First-principles data

A Ga atom (with a share of the trapped electrons; neighbours O at 1.90, 1.91 and 1.93 Å; nearest metal Zn at 2.38 Å; 2.76 Å from the defect) at interstitial H (charge -1; as a hydroxyl; nearest metals Zn at 2.5 Å, Ga at 2.7 Å, Ga at 2.8 Å, Zn at 2.8 Å and In at 2.9 Å) in amorphous InGaZnO4 (cooled at 3 K/ps) was studied in LAK on r²SCAN geometries (remark: such values missed their lab check; a learned potential made the glass; metals trap two of the electrons, and in HSE06 such forms are almost never as stable as charge +1), where its ⁷¹Ga QCC (C_Q) equals -20.1 MHz and its ηQ equals 0.61.